Formula & Case & Method & Remark & log10 of the backward rate constant in site⁻¹ s⁻¹ at 300 °C and unit coverages \\
\hline
the reaction Ru(EtCp)(dmpd)* + O* → Ru(EtCp)* + CH3C(CH2)CHC(CH2)(CH3)O* on Ru(10-15) & dmpd: 2,4-dimethylpentadienyl & harmonic transition-state theory on r²SCAN+rVV10//rev-vdW-DF2 & the same calculation in rev-vdW-DF2 missed its lab check on barriers; an adsorbate's ring lies on the surface, and has nearly left its metal; the saddle is only one stage's, and another may be higher; a lower path, on which other bonds change too, may exist; the barrier may be far too high, as the path may not begin at the reactant's lowest pose; DFT didn't follow the whole path & -24.1 \\